{"formula": "the reaction Mo((CH3)3CN)(N(CH3)2)* → Mo((CH3)3CN)* + N(CH3)2* on Mo/N-terminated β-Mo2N(001)", "xc": "optB88-vdW//rev-vdW-DF2", "remark": "the same calculation in rev-vdW-DF2 missed its lab check; the program warned about an electronic state", "activation barrier from the adsorbed reactant [eV]": 1.32}
{"formula": "cubic diamond (carbon)", "case": "W_i, zero net charge", "xc": "PBEsol (partly with r2SCAN force constants) + T-matrix", "remark": "not checked against measurements; from a small supercell, whose images affect the defect strongly", "resonant phonon-scattering frequency [THz]": 5.1}
{"formula": "HfSiO4", "sg": "I41/amd", "case": "N on O's site, in its lowest form at each charge", "xc": "r2SCAN meta-GGA", "remark": "not checked against measurements", "transition level above valence band (0/-1) [eV]": 1.80, "pressure coefficient of the transition level's height above the valence band (0/-1) [meV/GPa]": 4, "pressure coefficient of the transition level's depth below the conduction band (0/-1) [meV/GPa]": 20}
{"formula": "α-cristobalite SiO2(101) with 4.9 single silanols per nm², then modified (added HCl: 1.2 per nm²)", "case": "recoil ejection of Cl from the surface, kick along the outward normal to the Cl atom, which has no covalent bonds to the surface and is outermost, 1.63 nm² cell at 0 K", "xc": "RPBE on r2SCAN geometries", "remark": "not checked against measurements; it's an ion on the surface but leaves neutral, so this includes moving an electron", "frozen-atom removal energy (to take neutral Cl far away with every atom frozen) [eV]": 5.33}
{"formula": "ring-C6 adsorbed on Ru(0001)", "case": "ring-C6: a ring of bare carbon atoms", "xc": "rev-vdW-DF2", "remark": "this method missed its lab check", "formation energy (against CH4(g) and H2(g)) [eV]": 9.52}
{"formula": "decomposition of chemisorbed or physisorbed CH2NC to surface-bound CHNC and H on Co/Si-terminated CoSi(100)", "xc": "harmonic transition-state theory on r2SCAN+rVV10//rev-vdW-DF2", "remark": "the same calculation in rev-vdW-DF2 missed its lab check on barriers; the slab's lower magnetic state isn't used", "log10 of the forward rate constant in s⁻¹ (200 °C)": 9.3, "log10 of the forward rate constant in s⁻¹ (300 °C)": 9.9, "log10 of the forward rate constant in s⁻¹ (400 °C)": 10.3, "log10 of the backward rate constant in s⁻¹ (300 °C, per site at unit coverages)": 12.0}
{"formula": "W (110), bare", "case": "reaction [C5H7O2]* + Mo(PhEt)2 → [C5H7O2]Mo(PhEt)* + PhEt (Mo(PhEt)2 = bis(ethylbenzene)molybdenum) at a full inhibitor layer of acetylacetone (enol) (bound by Hacac → C5H7O2* + ½ H2; 2.7 per nm²), supercell area of 1.48 nm²", "xc": "rev-vdW-DF2//r2SCAN+rVV10", "remark": "not checked against measurements", "reaction energy (from the separated reactants to the separated products) [eV]": 1.78}
{"formula": "PdCl⁻ formation by electron attachment to gas-phase PdOCl with loss of a neutral oxygen atom", "xc": "ωB97M-V//ωB97X-D3(BJ)", "remark": "not checked against measurements", "thermochemical threshold energy at 0 K [eV]": 0.28}
{"formula": "CH3C(CH)(CH3)NH2* → CH3C(C)(CH3)NH2* + H* on Mo(110)", "xc": "optB88-vdW//rev-vdW-DF2", "remark": "not checked against measurements", "reaction energy (each species adsorbed separately) [eV]": -0.51}
{"formula": "the reaction CH3CHCHCH2* → CH2CHCHCH2* + H* on Rh(211)", "xc": "r2SCAN+rVV10//rev-vdW-DF2", "remark": "the same calculation in rev-vdW-DF2 missed its lab check; the slab's lower magnetic state isn't used", "activation barrier from the adsorbed reactant [eV]": 0.19}
{"formula": "ligand-exchange pathway from TaCl5 + AlI3 to TaCl4I + AlClI2 in the gas phase", "xc": "CCSD(T)//ωB97X-D3(BJ)", "remark": "not checked against measurements", "reaction enthalpy at 298 K [kJ/mol]": 0.0}
{"formula": "substrate-free HfO2 film 5 cation layers thick, cut parallel to the (111) plane of the monoclinic P21/c crystal", "case": "1 H2O adsorbed on each surface per 49 Å² cell", "xc": "r2SCAN+rVV10", "remark": "not checked against measurements", "energy relative to the bulk monoclinic (P21/c) phase and free H2O at 0 K [meV per cation]": 335.1}